| compound | system | theory | defect formation enthalpy ΔH_f [eV] |
|---|---|---|---|
| rock-salt zirconium(III) nitride | neutral N interstitial, 32-site supercell, μ_Zr at the Zr-rich limit | PET-OMAD-S (machine-learned potential) | 7.3 |